Relaxed structures from a DFT study of these cases:
- a 2-atom Co cluster on bare α-MoO3(010)
- a single Co adatom on bare α-MoO3(010)
- a 3-atom Co cluster on bare α-MoO3(010)
- a 4-atom Co cluster on bare α-MoO3(010)
- a 5-atom Co cluster on bare α-MoO3(010)
- a 6-atom Co cluster on bare α-MoO3(010)

They can include metastable forms and reference structures, such as a clean host or a free molecule. Learned potentials proposed many of the starting structures, and made any amorphous part.

A slab (Co3Mo18O54, net moment 5 μB), relaxed in r2SCAN+rVV10 with the first 27 atoms held:
75
Lattice="11.0355 0 0 0 11.7096 0 0 0 24.7" pbc="T T F"
O 2.754 3.767 2
O 6.432 3.767 2
O 10.111 3.767 2
O 2.754 7.671 2
O 6.432 7.671 2
O 10.111 7.671 2
O 2.754 11.574 2
O 6.432 11.574 2
O 10.111 11.574 2
Mo 2.754 3.602 3.657
Mo 6.432 3.602 3.657
Mo 10.111 3.602 3.657
Mo 2.754 7.505 3.657
Mo 6.432 7.505 3.657
Mo 10.111 7.505 3.657
Mo 2.754 11.408 3.657
Mo 6.432 11.408 3.657
Mo 10.111 11.408 3.657
O 2.754 1.868 3.876
O 6.432 1.868 3.876
O 10.111 1.868 3.876
O 2.754 5.771 3.876
O 6.432 5.771 3.876
O 10.111 5.771 3.876
O 2.754 9.674 3.876
O 6.432 9.674 3.876
O 10.111 9.674 3.876
O 0.918 3.869 4.216
O 4.592 3.862 4.244
O 8.269 3.889 4.184
O 0.906 7.807 4.22
O 4.602 7.795 4.224
O 8.27 7.796 4.175
O 0.921 11.691 4.215
O 4.588 11.687 4.216
O 8.27 11.698 4.176
O 2.752 7.843 5.827
O 10.111 0.015 6.021
O 2.758 3.848 5.981
O 6.424 3.889 6.038
O 10.086 7.774 6.042
O 6.44 11.686 6.047
O 10.118 3.923 6.05
O 6.457 7.792 6.067
O 2.749 11.703 6.07
O 8.274 2.01 6.341
O 0.942 5.883 6.313
O 4.569 5.878 6.311
O 8.264 5.888 6.374
O 0.896 9.722 6.437
O 4.588 9.713 6.44
O 8.296 9.821 6.385
O 4.617 1.948 6.481
O 0.895 2.009 6.483
Mo 4.581 3.735 6.523
Mo 4.555 7.789 6.518
Mo 0.943 7.938 6.493
Mo 0.914 0.126 6.61
Mo 8.27 0.246 6.584
Mo 0.927 3.921 6.565
Mo 8.271 4.135 6.587
Mo 8.273 8.063 6.607
Mo 4.588 11.59 6.627
O 8.282 0.129 8.247
O 8.268 3.986 8.25
O 4.436 4.067 8.239
Co 1.481 5.912 8.208
Co 4.112 5.973 8.19
O 1.072 4.034 8.317
O 8.284 7.898 8.27
O 0.957 11.696 8.265
O 4.538 11.686 8.286
O 0.921 7.78 8.407
O 4.574 7.842 8.45
Co 2.747 7.889 8.385

A slab (Co3Mo18O54, net moment 5 μB), relaxed in r2SCAN+rVV10 with the first 27 atoms held:
75
Lattice="11.0355 0 0 0 11.7096 0 0 0 24.7" pbc="T T F"
O 2.754 3.767 2
O 6.432 3.767 2
O 10.111 3.767 2
O 2.754 7.671 2
O 6.432 7.671 2
O 10.111 7.671 2
O 2.754 11.574 2
O 6.432 11.574 2
O 10.111 11.574 2
Mo 2.754 3.602 3.657
Mo 6.432 3.602 3.657
Mo 10.111 3.602 3.657
Mo 2.754 7.505 3.657
Mo 6.432 7.505 3.657
Mo 10.111 7.505 3.657
Mo 2.754 11.408 3.657
Mo 6.432 11.408 3.657
Mo 10.111 11.408 3.657
O 2.754 1.868 3.876
O 6.432 1.868 3.876
O 10.111 1.868 3.876
O 2.754 5.771 3.876
O 6.432 5.771 3.876
O 10.111 5.771 3.876
O 2.754 9.674 3.876
O 6.432 9.674 3.876
O 10.111 9.674 3.876
O 0.915 3.891 4.179
O 4.594 3.906 4.237
O 8.268 3.89 4.218
O 0.913 7.797 4.18
O 4.599 7.785 4.202
O 8.266 7.779 4.218
O 0.915 11.703 4.17
O 4.585 11.691 4.226
O 8.281 11.674 4.229
O 6.427 11.7 5.834
O 2.765 3.908 6.014
O 6.415 3.947 5.958
O 2.761 7.833 6.015
O 10.122 7.807 6.039
O 2.736 11.702 6.05
O 10.144 0.005 6.062
O 10.115 3.902 6.05
O 6.413 7.804 6.059
O 8.26 1.941 6.325
O 4.594 1.953 6.302
O 0.936 5.906 6.34
O 0.939 2.032 6.367
O 0.92 9.825 6.389
O 4.607 9.829 6.423
O 8.263 9.809 6.441
Mo 4.632 0.079 6.509
Mo 4.597 4.123 6.493
O 8.288 5.824 6.483
O 4.554 5.884 6.484
Mo 8.24 11.628 6.513
Mo 0.918 0.27 6.609
Mo 8.256 3.952 6.554
Mo 0.906 4.156 6.58
Mo 8.267 7.758 6.624
Mo 4.596 7.997 6.608
Mo 0.911 8.069 6.579
Co 5.066 1.873 8.183
Co 7.708 1.904 8.207
O 4.752 3.771 8.211
O 0.915 4.031 8.245
O 0.915 7.891 8.238
O 0.92 0.144 8.275
O 8.089 3.797 8.297
O 4.636 7.893 8.27
O 8.205 7.863 8.279
O 4.599 0.001 8.44
O 8.251 0.035 8.43
Co 6.425 11.657 8.389

A slab (Co3Mo18O54, net moment 3 μB), relaxed in r2SCAN+rVV10 with the first 27 atoms held:
75
Lattice="11.0355 0 0 0 11.7096 0 0 0 24.7" pbc="T T F"
O 2.754 3.767 2
O 6.432 3.767 2
O 10.111 3.767 2
O 2.754 7.671 2
O 6.432 7.671 2
O 10.111 7.671 2
O 2.754 11.574 2
O 6.432 11.574 2
O 10.111 11.574 2
Mo 2.754 3.602 3.657
Mo 6.432 3.602 3.657
Mo 10.111 3.602 3.657
Mo 2.754 7.505 3.657
Mo 6.432 7.505 3.657
Mo 10.111 7.505 3.657
Mo 2.754 11.408 3.657
Mo 6.432 11.408 3.657
Mo 10.111 11.408 3.657
O 2.754 1.868 3.876
O 6.432 1.868 3.876
O 10.111 1.868 3.876
O 2.754 5.771 3.876
O 6.432 5.771 3.876
O 10.111 5.771 3.876
O 2.754 9.674 3.876
O 6.432 9.674 3.876
O 10.111 9.674 3.876
O 4.572 3.861 4.212
O 8.276 3.883 4.172
O 4.594 7.781 4.194
O 8.276 7.779 4.196
O 0.917 11.678 4.22
O 4.587 11.678 4.208
O 8.275 11.688 4.186
O 0.925 3.839 4.29
O 0.913 7.796 4.255
O 2.811 7.747 5.885
O 6.43 0.008 6.015
O 10.088 3.847 6.015
O 6.45 3.913 6.038
O 2.764 11.68 6.048
O 6.432 7.737 6.089
O 10.074 7.796 6.089
O 10.098 11.679 6.055
O 2.727 3.977 6.152
O 0.871 5.84 6.216
Co 2.734 5.883 6.28
O 4.574 5.865 6.335
O 4.588 1.984 6.449
O 8.263 2.006 6.373
O 8.298 5.875 6.417
O 0.938 9.71 6.435
O 4.608 9.7 6.446
O 8.227 9.773 6.411
O 0.914 1.922 6.504
Mo 0.897 7.887 6.529
Mo 4.589 0.108 6.604
Mo 8.271 0.222 6.587
Mo 0.823 3.686 6.567
Mo 8.251 4.096 6.622
Mo 4.65 7.932 6.629
Mo 0.921 11.619 6.641
Mo 4.67 3.859 6.695
Mo 8.28 8.017 6.656
O 8.263 0.09 8.249
Co 0.954 5.978 8.177
O 8.275 3.956 8.284
O 0.785 4.059 8.277
O 8.299 7.883 8.32
O 0.945 11.664 8.301
O 4.579 11.695 8.262
O 4.731 3.934 8.353
O 4.54 7.788 8.401
Co 2.714 7.575 8.451
O 0.901 7.848 8.477

A slab (Co3Mo18O54, net moment 3 μB), relaxed in r2SCAN+rVV10 with the first 27 atoms held:
75
Lattice="11.0355 0 0 0 11.7096 0 0 0 24.7" pbc="T T F"
O 2.754 3.767 2
O 6.432 3.767 2
O 10.111 3.767 2
O 2.754 7.671 2
O 6.432 7.671 2
O 10.111 7.671 2
O 2.754 11.574 2
O 6.432 11.574 2
O 10.111 11.574 2
Mo 2.754 3.602 3.657
Mo 6.432 3.602 3.657
Mo 10.111 3.602 3.657
Mo 2.754 7.505 3.657
Mo 6.432 7.505 3.657
Mo 10.111 7.505 3.657
Mo 2.754 11.408 3.657
Mo 6.432 11.408 3.657
Mo 10.111 11.408 3.657
O 2.754 1.868 3.876
O 6.432 1.868 3.876
O 10.111 1.868 3.876
O 2.754 5.771 3.876
O 6.432 5.771 3.876
O 10.111 5.771 3.876
O 2.754 9.674 3.876
O 6.432 9.674 3.876
O 10.111 9.674 3.876
O 8.274 3.861 4.217
O 0.917 7.742 4.233
O 8.263 7.757 4.222
O 0.913 11.645 4.242
O 4.595 11.653 4.246
O 8.27 11.671 4.217
O 0.909 3.811 4.305
O 4.595 3.823 4.27
O 4.6 7.75 4.309
O 2.748 3.909 6.013
Co 2.742 5.807 6.023
O 2.766 7.713 6.004
O 6.436 0.009 6.06
O 10.097 3.85 6.093
O 6.444 3.859 6.084
O 6.447 7.757 6.069
O 10.095 7.763 6.074
O 2.753 11.653 6.062
O 10.105 11.668 6.073
O 0.887 5.811 6.225
O 4.584 5.808 6.298
O 8.286 2.001 6.406
O 8.276 5.861 6.409
O 8.252 9.763 6.398
O 0.909 1.897 6.478
O 4.59 1.959 6.506
Mo 0.843 3.643 6.531
Mo 4.666 7.972 6.512
O 0.896 9.678 6.475
O 4.62 9.728 6.473
Mo 4.586 0.058 6.63
Mo 8.271 0.219 6.594
Mo 4.652 3.784 6.625
Mo 8.248 4.091 6.641
Mo 0.861 7.821 6.631
Mo 8.298 8.01 6.62
Mo 0.92 11.54 6.631
O 1.008 4.023 8.239
Co 1.366 5.91 8.195
O 4.499 7.623 8.231
O 8.259 0.052 8.254
O 8.234 3.968 8.307
Co 3.85 5.814 8.292
O 8.301 7.868 8.286
O 0.977 11.666 8.288
O 4.546 11.682 8.289
O 4.572 4.02 8.362
O 0.966 7.749 8.396

A slab (Co3Mo18O54, net moment 3 μB), relaxed in r2SCAN+rVV10 with the first 27 atoms held:
75
Lattice="11.0355 0 0 0 11.7096 0 0 0 24.7" pbc="T T F"
O 2.754 3.767 2
O 6.432 3.767 2
O 10.111 3.767 2
O 2.754 7.671 2
O 6.432 7.671 2
O 10.111 7.671 2
O 2.754 11.574 2
O 6.432 11.574 2
O 10.111 11.574 2
Mo 2.754 3.602 3.657
Mo 6.432 3.602 3.657
Mo 10.111 3.602 3.657
Mo 2.754 7.505 3.657
Mo 6.432 7.505 3.657
Mo 10.111 7.505 3.657
Mo 2.754 11.408 3.657
Mo 6.432 11.408 3.657
Mo 10.111 11.408 3.657
O 2.754 1.868 3.876
O 6.432 1.868 3.876
O 10.111 1.868 3.876
O 2.754 5.771 3.876
O 6.432 5.771 3.876
O 10.111 5.771 3.876
O 2.754 9.674 3.876
O 6.432 9.674 3.876
O 10.111 9.674 3.876
O 4.589 3.854 4.227
O 8.276 3.851 4.232
O 4.574 7.724 4.2
O 8.29 7.721 4.193
O 8.271 11.65 4.23
O 0.915 11.661 4.226
O 4.594 11.654 4.228
O 0.914 3.821 4.266
O 0.915 7.728 4.351
Co 2.808 5.802 5.983
Co 10.056 5.814 5.98
O 2.768 3.897 6.087
O 6.437 3.854 6.097
O 10.091 3.908 6.083
O 2.84 7.704 6.113
O 6.427 7.732 6.051
O 10.03 7.719 6.119
O 2.748 11.681 6.065
O 6.429 11.683 6.097
O 10.119 11.652 6.073
O 0.914 5.769 6.17
O 4.586 1.949 6.424
O 8.288 1.92 6.427
O 4.598 9.726 6.444
O 0.929 9.759 6.368
O 0.905 1.907 6.515
O 4.561 5.806 6.495
O 8.307 5.819 6.502
Mo 0.915 8.023 6.508
O 8.252 9.699 6.458
Mo 4.593 0.044 6.628
Mo 0.914 0.059 6.641
Mo 8.271 11.668 6.638
Mo 8.207 3.727 6.706
Mo 0.913 3.751 6.712
Mo 4.663 3.791 6.72
Mo 4.683 7.952 6.724
Mo 8.179 7.892 6.751
Co 0.917 5.645 8.238
O 0.914 7.497 8.216
O 4.604 0.005 8.288
O 0.918 11.622 8.297
O 8.256 11.693 8.297
O 4.708 3.786 8.381
O 8.172 3.77 8.369
O 4.749 7.87 8.386
O 8.103 7.854 8.411
O 0.916 3.82 8.488

A slab (Co3Mo18O54, net moment 5 μB), relaxed in PBEsol with the first 27 atoms held:
75
Lattice="11.0355 0 0 0 11.7096 0 0 0 24.7" pbc="T T F"
O 2.754 3.767 2
O 6.432 3.767 2
O 10.111 3.767 2
O 2.754 7.671 2
O 6.432 7.671 2
O 10.111 7.671 2
O 2.754 11.574 2
O 6.432 11.574 2
O 10.111 11.574 2
Mo 2.754 3.602 3.657
Mo 6.432 3.602 3.657
Mo 10.111 3.602 3.657
Mo 2.754 7.505 3.657
Mo 6.432 7.505 3.657
Mo 10.111 7.505 3.657
Mo 2.754 11.408 3.657
Mo 6.432 11.408 3.657
Mo 10.111 11.408 3.657
O 2.754 1.868 3.876
O 6.432 1.868 3.876
O 10.111 1.868 3.876
O 2.754 5.771 3.876
O 6.432 5.771 3.876
O 10.111 5.771 3.876
O 2.754 9.674 3.876
O 6.432 9.674 3.876
O 10.111 9.674 3.876
O 0.915 3.886 4.173
O 4.592 3.905 4.232
O 8.271 3.893 4.208
O 0.913 7.792 4.176
O 4.599 7.781 4.201
O 8.266 7.777 4.211
O 0.915 11.696 4.18
O 4.582 11.68 4.224
O 8.283 11.666 4.224
O 6.432 11.688 5.806
O 6.421 3.96 5.934
O 2.762 3.898 6.017
O 2.762 7.837 6.018
O 10.112 7.806 6.042
O 2.755 0.001 6.085
O 10.118 0.006 6.085
O 10.11 3.897 6.059
O 6.42 7.792 6.067
O 4.62 1.949 6.268
O 8.244 1.946 6.277
O 0.929 2.017 6.382
O 0.932 5.897 6.351
O 0.914 9.817 6.39
Mo 4.652 0.047 6.519
Mo 8.251 3.939 6.535
Mo 4.599 4.092 6.48
O 8.288 5.819 6.492
O 4.553 5.865 6.495
O 4.619 9.818 6.456
O 8.251 9.798 6.467
Mo 8.22 11.617 6.516
Mo 0.917 0.239 6.607
Mo 0.908 4.13 6.582
Mo 8.267 7.746 6.62
Mo 0.912 8.045 6.574
Mo 4.595 7.96 6.611
Co 5.089 1.86 8.107
Co 7.698 1.913 8.106
O 4.784 3.722 8.202
O 0.919 7.879 8.238
O 0.916 0.113 8.276
O 8.053 3.764 8.289
O 0.922 4.013 8.251
O 8.218 7.848 8.281
O 4.625 7.858 8.276
O 8.251 0.083 8.424
Co 6.448 11.68 8.381
O 4.648 0.029 8.451

A slab (Co3Mo18O54, net moment 5 μB), relaxed in rev-vdW-DF2 with the first 27 atoms held:
75
Lattice="11.0355 0 0 0 11.7096 0 0 0 24.7" pbc="T T F"
O 2.754 3.767 2
O 6.432 3.767 2
O 10.111 3.767 2
O 2.754 7.671 2
O 6.432 7.671 2
O 10.111 7.671 2
O 2.754 11.574 2
O 6.432 11.574 2
O 10.111 11.574 2
Mo 2.754 3.602 3.657
Mo 6.432 3.602 3.657
Mo 10.111 3.602 3.657
Mo 2.754 7.505 3.657
Mo 6.432 7.505 3.657
Mo 10.111 7.505 3.657
Mo 2.754 11.408 3.657
Mo 6.432 11.408 3.657
Mo 10.111 11.408 3.657
O 2.754 1.868 3.876
O 6.432 1.868 3.876
O 10.111 1.868 3.876
O 2.754 5.771 3.876
O 6.432 5.771 3.876
O 10.111 5.771 3.876
O 2.754 9.674 3.876
O 6.432 9.674 3.876
O 10.111 9.674 3.876
O 0.914 3.89 4.192
O 4.592 3.905 4.249
O 8.271 3.893 4.229
O 0.913 7.797 4.194
O 4.599 7.786 4.217
O 8.267 7.781 4.229
O 0.915 11.701 4.197
O 4.582 11.686 4.24
O 8.284 11.672 4.241
O 6.432 11.686 5.84
O 6.421 3.947 5.98
O 10.119 0.003 6.127
O 2.762 3.89 6.057
O 10.11 3.887 6.099
O 2.761 7.829 6.062
O 6.421 7.783 6.106
O 10.113 7.8 6.084
O 2.754 11.705 6.127
O 4.621 1.946 6.333
O 8.242 1.939 6.345
O 0.929 2.014 6.425
O 0.931 5.895 6.393
O 0.914 9.816 6.435
Mo 4.598 4.078 6.542
O 8.292 5.817 6.532
O 4.552 5.864 6.537
O 4.62 9.809 6.483
O 8.25 9.789 6.496
Mo 4.651 0.036 6.57
Mo 8.252 3.931 6.595
Mo 0.908 4.121 6.641
Mo 0.913 8.036 6.637
Mo 8.221 11.612 6.566
Mo 0.917 0.229 6.671
Mo 8.267 7.743 6.679
Mo 4.594 7.945 6.671
Co 5.075 1.855 8.209
Co 7.717 1.907 8.217
O 0.916 0.118 8.349
O 4.766 3.745 8.279
O 0.921 4.016 8.32
O 8.219 7.848 8.349
O 0.917 7.879 8.309
O 4.629 7.869 8.347
O 8.074 3.785 8.359
O 8.267 0.048 8.483
Co 6.446 11.649 8.463
O 4.626 11.705 8.506

A slab (Co3Mo18O54, net moment 3.1 μB), relaxed in PBEsol with the first 27 atoms held:
75
Lattice="11.0355 0 0 0 11.7096 0 0 0 24.7" pbc="T T F"
O 2.754 3.767 2
O 6.432 3.767 2
O 10.111 3.767 2
O 2.754 7.671 2
O 6.432 7.671 2
O 10.111 7.671 2
O 2.754 11.574 2
O 6.432 11.574 2
O 10.111 11.574 2
Mo 2.754 3.602 3.657
Mo 6.432 3.602 3.657
Mo 10.111 3.602 3.657
Mo 2.754 7.505 3.657
Mo 6.432 7.505 3.657
Mo 10.111 7.505 3.657
Mo 2.754 11.408 3.657
Mo 6.432 11.408 3.657
Mo 10.111 11.408 3.657
O 2.754 1.868 3.876
O 6.432 1.868 3.876
O 10.111 1.868 3.876
O 2.754 5.771 3.876
O 6.432 5.771 3.876
O 10.111 5.771 3.876
O 2.754 9.674 3.876
O 6.432 9.674 3.876
O 10.111 9.674 3.876
O 4.592 3.822 4.237
O 8.275 3.859 4.209
O 0.919 7.751 4.214
O 8.267 7.754 4.208
O 0.916 11.648 4.229
O 4.593 11.655 4.23
O 8.271 11.667 4.209
O 0.911 3.813 4.295
O 4.598 7.762 4.293
O 2.759 3.921 5.973
Co 2.775 5.815 5.951
O 2.753 7.718 5.973
O 6.426 0.014 6.062
O 6.427 3.856 6.104
O 10.1 3.854 6.101
O 10.109 7.747 6.094
O 6.453 7.763 6.07
O 2.755 11.643 6.057
O 10.116 11.671 6.072
O 0.938 5.815 6.169
O 4.601 5.806 6.218
O 8.284 1.993 6.416
O 8.27 5.849 6.432
O 8.265 9.752 6.406
O 0.924 1.898 6.495
O 4.564 1.96 6.524
Mo 0.852 3.657 6.522
Mo 4.657 7.964 6.499
O 0.907 9.672 6.504
O 4.625 9.733 6.502
Mo 4.585 0.036 6.634
Mo 8.274 0.188 6.591
Mo 4.637 3.78 6.628
Mo 0.871 7.827 6.624
Mo 8.291 7.981 6.633
Mo 0.924 11.564 6.634
Mo 8.25 4.059 6.652
Co 3.87 5.749 8.125
Co 1.369 5.927 8.11
O 1.04 4.079 8.228
O 4.441 7.554 8.202
O 8.266 0.034 8.255
O 8.244 3.943 8.32
O 8.292 7.858 8.302
O 0.979 11.673 8.296
O 4.532 11.687 8.298
O 4.567 4.013 8.382
O 1.008 7.719 8.398

A slab (Co3Mo18O54, net moment 4 μB), relaxed in rev-vdW-DF2 with the first 27 atoms held:
75
Lattice="11.0355 0 0 0 11.7096 0 0 0 24.7" pbc="T T F"
O 2.754 3.767 2
O 6.432 3.767 2
O 10.111 3.767 2
O 2.754 7.671 2
O 6.432 7.671 2
O 10.111 7.671 2
O 2.754 11.574 2
O 6.432 11.574 2
O 10.111 11.574 2
Mo 2.754 3.602 3.657
Mo 6.432 3.602 3.657
Mo 10.111 3.602 3.657
Mo 2.754 7.505 3.657
Mo 6.432 7.505 3.657
Mo 10.111 7.505 3.657
Mo 2.754 11.408 3.657
Mo 6.432 11.408 3.657
Mo 10.111 11.408 3.657
O 2.754 1.868 3.876
O 6.432 1.868 3.876
O 10.111 1.868 3.876
O 2.754 5.771 3.876
O 6.432 5.771 3.876
O 10.111 5.771 3.876
O 2.754 9.674 3.876
O 6.432 9.674 3.876
O 10.111 9.674 3.876
O 8.274 3.869 4.217
O 0.922 7.762 4.237
O 8.271 7.762 4.217
O 0.915 11.661 4.237
O 4.593 11.668 4.236
O 8.272 11.678 4.22
O 0.913 3.831 4.299
O 4.589 3.837 4.257
O 4.592 7.77 4.289
O 2.756 3.929 6.02
Co 2.779 5.826 6.015
O 2.755 7.732 6.015
O 6.424 0.004 6.097
O 6.429 3.859 6.127
O 10.103 3.859 6.126
O 6.442 7.761 6.096
O 10.117 7.755 6.123
O 2.757 11.65 6.071
O 10.118 11.673 6.105
O 0.93 5.816 6.259
O 4.613 5.82 6.286
O 0.926 1.913 6.527
O 8.28 1.988 6.463
O 8.267 5.856 6.473
O 4.623 9.729 6.532
O 8.26 9.738 6.451
O 4.578 1.955 6.569
Mo 0.848 3.685 6.598
Mo 4.66 7.952 6.578
O 0.907 9.686 6.556
Mo 4.582 0.03 6.691
Mo 8.274 0.164 6.653
Mo 4.647 3.776 6.678
Mo 8.253 4.038 6.711
Mo 0.865 7.853 6.684
Mo 8.292 7.948 6.695
Mo 0.93 11.598 6.692
Co 3.843 5.805 8.228
O 8.27 0.03 8.326
O 0.993 4.033 8.333
Co 1.419 5.894 8.255
O 4.475 7.624 8.31
O 8.246 3.943 8.388
O 4.556 4.027 8.429
O 8.29 7.85 8.374
O 0.993 11.687 8.363
O 4.51 11.681 8.363
O 0.951 7.711 8.459

A slab (Co4Mo18O54, net moment 6 μB), relaxed in r2SCAN+rVV10 with the first 27 atoms held:
76
Lattice="11.0355 0 0 0 11.7096 0 0 0 24.7" pbc="T T F"
O 2.754 3.767 2
O 6.432 3.767 2
O 10.111 3.767 2
O 2.754 7.671 2
O 6.432 7.671 2
O 10.111 7.671 2
O 2.754 11.574 2
O 6.432 11.574 2
O 10.111 11.574 2
Mo 2.754 3.602 3.657
Mo 6.432 3.602 3.657
Mo 10.111 3.602 3.657
Mo 2.754 7.505 3.657
Mo 6.432 7.505 3.657
Mo 10.111 7.505 3.657
Mo 2.754 11.408 3.657
Mo 6.432 11.408 3.657
Mo 10.111 11.408 3.657
O 2.754 1.868 3.876
O 6.432 1.868 3.876
O 10.111 1.868 3.876
O 2.754 5.771 3.876
O 6.432 5.771 3.876
O 10.111 5.771 3.876
O 2.754 9.674 3.876
O 6.432 9.674 3.876
O 10.111 9.674 3.876
O 0.919 3.846 4.229
O 8.282 3.852 4.25
O 0.925 7.725 4.223
O 0.912 11.649 4.219
O 4.596 11.652 4.231
O 8.269 11.661 4.229
O 4.572 3.831 4.28
O 4.583 7.763 4.296
O 8.27 7.769 4.265
O 6.446 3.881 5.832
O 6.44 7.826 5.947
O 10.101 3.889 6.09
Co 2.72 5.822 6.149
O 2.77 7.727 6.136
O 10.079 7.771 6.066
O 2.762 11.677 6.068
O 6.435 11.706 6.053
O 10.093 11.692 6.075
O 2.711 3.937 6.179
O 4.599 5.811 6.271
O 8.232 5.829 6.344
O 0.912 1.911 6.441
O 0.908 9.701 6.399
O 4.614 1.967 6.453
O 8.248 2.002 6.457
Mo 8.211 3.922 6.544
O 0.939 5.838 6.488
Mo 4.673 7.997 6.531
Mo 8.271 7.967 6.526
O 8.274 9.737 6.511
O 4.585 9.753 6.531
Mo 4.589 0.065 6.642
Mo 8.266 0.134 6.619
Mo 4.71 3.788 6.565
Mo 0.918 11.605 6.627
Mo 0.812 3.684 6.711
Mo 0.837 7.863 6.707
Co 5.106 5.697 8.195
Co 7.763 5.738 8.227
O 4.843 7.605 8.235
O 8.087 7.638 8.247
O 4.624 0.043 8.307
O 8.226 0.042 8.283
O 0.913 11.639 8.288
O 0.733 3.786 8.374
O 0.756 7.878 8.367
O 4.643 3.836 8.491
Co 6.465 3.79 8.459
O 8.285 3.872 8.472

A slab (Co4Mo18O54, net moment 4 μB), relaxed in r2SCAN+rVV10 with the first 27 atoms held:
76
Lattice="11.0355 0 0 0 11.7096 0 0 0 24.7" pbc="T T F"
O 2.754 3.767 2
O 6.432 3.767 2
O 10.111 3.767 2
O 2.754 7.671 2
O 6.432 7.671 2
O 10.111 7.671 2
O 2.754 11.574 2
O 6.432 11.574 2
O 10.111 11.574 2
Mo 2.754 3.602 3.657
Mo 6.432 3.602 3.657
Mo 10.111 3.602 3.657
Mo 2.754 7.505 3.657
Mo 6.432 7.505 3.657
Mo 10.111 7.505 3.657
Mo 2.754 11.408 3.657
Mo 6.432 11.408 3.657
Mo 10.111 11.408 3.657
O 2.754 1.868 3.876
O 6.432 1.868 3.876
O 10.111 1.868 3.876
O 2.754 5.771 3.876
O 6.432 5.771 3.876
O 10.111 5.771 3.876
O 2.754 9.674 3.876
O 6.432 9.674 3.876
O 10.111 9.674 3.876
O 8.276 3.863 4.212
O 8.268 7.761 4.217
O 0.91 11.648 4.245
O 4.597 11.653 4.245
O 8.272 11.67 4.215
O 0.909 3.812 4.321
O 4.594 3.817 4.276
O 0.901 7.748 4.269
O 4.611 7.755 4.291
O 2.751 7.728 5.886
O 2.745 3.924 6.035
Co 2.74 5.821 6.012
O 2.763 11.652 6.047
O 10.098 3.829 6.084
O 6.445 3.866 6.082
O 6.472 7.721 6.119
O 10.08 7.751 6.11
O 6.433 11.703 6.054
O 10.102 11.673 6.082
O 0.891 5.825 6.254
O 4.588 5.841 6.274
O 8.272 1.993 6.392
O 8.294 5.844 6.442
O 0.905 9.681 6.448
O 4.612 9.701 6.414
O 8.249 9.764 6.43
O 0.917 1.891 6.512
O 4.595 1.945 6.527
Mo 0.842 3.646 6.539
Mo 4.643 7.952 6.5
Mo 4.587 0.056 6.609
Mo 8.275 0.211 6.6
Mo 4.655 3.78 6.633
Mo 8.252 4.076 6.646
Mo 0.879 7.855 6.57
Mo 0.924 11.576 6.634
Mo 8.287 8.013 6.672
O 0.981 4.052 8.242
Co 4.039 5.874 8.244
Co 1.309 5.964 8.201
O 8.265 0.075 8.264
O 8.245 3.929 8.311
O 8.307 7.868 8.339
O 1 11.626 8.296
O 4.525 11.608 8.266
O 4.561 4.011 8.369
O 4.603 7.749 8.411
Co 2.768 7.86 8.411
O 0.927 7.837 8.49

A slab (Co4Mo18O54, net moment 6 μB), relaxed in PBEsol with the first 27 atoms held:
76
Lattice="11.0355 0 0 0 11.7096 0 0 0 24.7" pbc="T T F"
O 2.754 3.767 2
O 6.432 3.767 2
O 10.111 3.767 2
O 2.754 7.671 2
O 6.432 7.671 2
O 10.111 7.671 2
O 2.754 11.574 2
O 6.432 11.574 2
O 10.111 11.574 2
Mo 2.754 3.602 3.657
Mo 6.432 3.602 3.657
Mo 10.111 3.602 3.657
Mo 2.754 7.505 3.657
Mo 6.432 7.505 3.657
Mo 10.111 7.505 3.657
Mo 2.754 11.408 3.657
Mo 6.432 11.408 3.657
Mo 10.111 11.408 3.657
O 2.754 1.868 3.876
O 6.432 1.868 3.876
O 10.111 1.868 3.876
O 2.754 5.771 3.876
O 6.432 5.771 3.876
O 10.111 5.771 3.876
O 2.754 9.674 3.876
O 6.432 9.674 3.876
O 10.111 9.674 3.876
O 0.916 3.844 4.218
O 8.283 3.848 4.248
O 0.929 7.747 4.207
O 8.278 7.777 4.249
O 0.915 11.651 4.215
O 4.595 11.659 4.227
O 8.271 11.66 4.229
O 4.571 3.833 4.263
O 4.584 7.791 4.269
O 6.432 3.86 5.816
O 6.45 7.862 5.925
O 6.429 0.007 6.068
O 10.09 3.9 6.135
O 10.109 7.748 6.084
O 2.767 11.696 6.076
O 10.105 11.693 6.084
O 2.724 3.953 6.175
O 4.653 5.85 6.164
O 2.787 7.683 6.161
O 8.2 5.845 6.281
O 0.919 1.921 6.447
O 0.983 5.823 6.432
Co 2.82 5.81 6.405
O 0.932 9.69 6.433
O 4.611 1.99 6.496
O 8.244 1.993 6.485
Mo 8.191 3.919 6.55
Mo 4.686 8.007 6.523
Mo 8.283 7.951 6.515
O 8.295 9.729 6.504
O 4.583 9.764 6.52
Mo 4.593 0.106 6.636
Mo 8.273 0.121 6.621
Mo 4.696 3.853 6.568
Mo 0.922 11.614 6.623
Mo 0.823 3.718 6.714
Mo 0.869 7.828 6.714
Co 4.954 5.716 8.091
Co 7.817 5.732 8.13
O 4.864 7.589 8.229
O 8.088 7.596 8.239
O 4.602 0.024 8.303
O 8.245 0.006 8.286
O 0.918 11.662 8.287
O 0.762 3.807 8.382
Co 6.426 3.869 8.424
O 0.786 7.837 8.379
O 4.633 3.901 8.493
O 8.223 3.904 8.483
